## CuAl (P4/mmm)
r2SCAN meta-GGA results
CIELAB lightness: 90
CIE 1976 a* coordinate: 1
b* coordinate in CIELAB colour space: 0.00
chroma in the CIE L*a*b* colour space: 1

## K₂PdVSe₄ (Fddd)
r²SCAN+rVV10 results
CIELAB lightness: 60
CIE 1976 a* coordinate: 1
b* coordinate in CIELAB colour space: 3
chroma in the CIE L*a*b* colour space: 3

## Mg₂RhPd (P4/mmm)
r2SCAN meta-GGA results
CIELAB lightness: 82
CIE 1976 a* coordinate: -1
b* coordinate in CIELAB colour space: 6
chroma in the CIE L*a*b* colour space: 7

## WO₂ (P4₂/mnm)
r²SCAN+U results
CIELAB lightness: 50
CIE 1976 a* coordinate: 0.00
b* coordinate in CIELAB colour space: 22
chroma in the CIE L*a*b* colour space: 22

## Pd₈Pt₂Sn (C2/m)
r2SCAN meta-GGA results
CIELAB lightness: 86
CIE 1976 a* coordinate: 1
b* coordinate in CIELAB colour space: 4
chroma in the CIE L*a*b* colour space: 4

## Ti₃BiH (Pm-3m)
r2SCAN meta-GGA results
CIELAB lightness: 78
CIE 1976 a* coordinate: -3
b* coordinate in CIELAB colour space: 6
chroma in the CIE L*a*b* colour space: 7

## Y4Zn2GaAl (R-3m)
r2SCAN meta-GGA results
CIELAB lightness: 80
CIE 1976 a* coordinate: 0.00
b* coordinate in CIELAB colour space: 1
chroma in the CIE L*a*b* colour space: 1

## MgIrPdGa (Pmmm)
r2SCAN meta-GGA results
CIELAB lightness: 78
CIE 1976 a* coordinate: 1
b* coordinate in CIELAB colour space: 4
chroma in the CIE L*a*b* colour space: 5

## AuBi₂Sb₂ (C2/m)
r²SCAN+rVV10 results
CIELAB lightness: 96
CIE 1976 a* coordinate: 0.00
b* coordinate in CIELAB colour space: 1
chroma in the CIE L*a*b* colour space: 1

## TiNiPt2 (I4/mmm)
r2SCAN meta-GGA results
CIELAB lightness: 82
CIE 1976 a* coordinate: 0.00
b* coordinate in CIELAB colour space: -7
chroma in the CIE L*a*b* colour space: 7

## BaIn2Ga (Amm2)
r2SCAN meta-GGA results
CIELAB lightness: 84
CIE 1976 a* coordinate: -2
b* coordinate in CIELAB colour space: -1
chroma in the CIE L*a*b* colour space: 2

## SrCaGa₃ (Cmcm)
r2SCAN meta-GGA results
CIELAB lightness: 76
CIE 1976 a* coordinate: 1
b* coordinate in CIELAB colour space: 11
chroma in the CIE L*a*b* colour space: 11

## ScAg2 (I4/mmm)
r2SCAN meta-GGA results
CIELAB lightness: 79
CIE 1976 a* coordinate: -12
b* coordinate in CIELAB colour space: 14
chroma in the CIE L*a*b* colour space: 19

## PrRh₂Si₂ (I4/mmm)
r2SCAN meta-GGA results
CIELAB lightness: 75
CIE 1976 a* coordinate: 2
b* coordinate in CIELAB colour space: 11
chroma in the CIE L*a*b* colour space: 11

## Y2SbP (R-3m)
r²SCAN+rVV10 results
CIELAB lightness: 65
CIE 1976 a* coordinate: 3
b* coordinate in CIELAB colour space: -1
chroma in the CIE L*a*b* colour space: 3

## BaSnBi (Cmcm)
r²SCAN+rVV10 results
CIELAB lightness: 80
CIE 1976 a* coordinate: -1
b* coordinate in CIELAB colour space: 0.00
chroma in the CIE L*a*b* colour space: 1

## Yb2Sn (P63/mmc)
r2SCAN meta-GGA results
CIELAB lightness: 78
CIE 1976 a* coordinate: -4
b* coordinate in CIELAB colour space: -3
chroma in the CIE L*a*b* colour space: 5

## NiV₂Se₄ (C2/m)
r2SCAN meta-GGA results
CIELAB lightness: 66
CIE 1976 a* coordinate: 4
b* coordinate in CIELAB colour space: -1
chroma in the CIE L*a*b* colour space: 4

## ZnGa₈ (I4/mmm)
r2SCAN meta-GGA results
CIELAB lightness: 95
CIE 1976 a* coordinate: 0.00
b* coordinate in CIELAB colour space: -1
chroma in the CIE L*a*b* colour space: 1

## NiGe (P6/mmm)
r2SCAN meta-GGA results
CIELAB lightness: 79
CIE 1976 a* coordinate: 1
b* coordinate in CIELAB colour space: 14
chroma in the CIE L*a*b* colour space: 14

## Ba₂Rh₅As₄ (Fmmm)
r2SCAN meta-GGA results
CIELAB lightness: 73
CIE 1976 a* coordinate: 1
b* coordinate in CIELAB colour space: 2
chroma in the CIE L*a*b* colour space: 2

## Nb4GaAl (P4/mcc)
r2SCAN meta-GGA results
CIELAB lightness: 80
CIE 1976 a* coordinate: -2
b* coordinate in CIELAB colour space: 1
chroma in the CIE L*a*b* colour space: 2

## ScZrC (P2₁/c)
r2SCAN meta-GGA results
CIELAB lightness: 66
CIE 1976 a* coordinate: 2
b* coordinate in CIELAB colour space: 7
chroma in the CIE L*a*b* colour space: 7

## BaGa₂Si₂ (Pnma)
r2SCAN meta-GGA results
CIELAB lightness: 79
CIE 1976 a* coordinate: -1
b* coordinate in CIELAB colour space: -2
chroma in the CIE L*a*b* colour space: 2